isotropic Eliashberg theory in PBEsol, with spin-orbit coupling run on Hf3Te2 in I4/mmm finished: superconducting transition temperature from isotropic Eliashberg theory including spin-orbit coupling = 0.1 K